DFT results

We ran r2SCAN+U+rVV10 on Li2Ni5O6 [R-3m] and found that its E_form is -1.39 eV atom⁻¹.
We ran HSE06 on Pb2GeO6 [P42/mnm] and found that its calculated band-gap energy is 0.66 eV.